DFT results

monoclinic HfO2, hydrogen–fluorine defect pair (H_i–F_O), O site, CN = 3 (Hf), d_avg = 2.08 Å, M = 0 μB (q = 0), 1 μB (q = -1)
functional: r2SCAN
remark: one charge is never the lowest (negative U); one charge would lose its carrier to a band; such values missed their lab check
relaxation energy (charge 0, from the geometry of charge -1): 0.84 eV
Huang Rhys factor (charge 0, from the geometry of charge -1): 20
effective phonon energy (charge 0, along the 0/-1 configuration coordinate): 33 meV
effective phonon energy (charge -1, along the 0/-1 configuration coordinate): 23 meV

low quartz (SiO2), carbon dopant on an oxygen site (C_O), total magnetic moment 1 μB for q = +1 and 2 μB for q = 0, metastable configuration at q = +1
functional: r2SCAN
remark: one charge is never the lowest (negative U); from an extrapolated curve; such values missed their lab check
relaxation energy (charge +1, from the geometry of charge 0): 0.90 eV
Huang Rhys factor (charge +1, from the geometry of charge 0): 20

beta-Si3N4, bismuth dopant on a silicon site (Bi_Si), total magnetic moment 1 μB for q = 0 and 0 μB for q = -1, metastable configuration at q = 0
functional: DD-r2SCAN
remark: it has rearranged away from the named sites; one charge is never the lowest (negative U); such values missed their lab check
relaxation energy (charge 0, from the geometry of charge -1): 0.95 eV
Huang Rhys factor (charge 0, from the geometry of charge -1): 13
effective phonon energy (charge 0, along the 0/-1 configuration coordinate): 67 meV
relaxation energy (charge -1, from the geometry of charge 0): 1.01 eV
Huang Rhys factor (charge -1, from the geometry of charge 0): 12
effective phonon energy (charge -1, along the 0/-1 configuration coordinate): 75 meV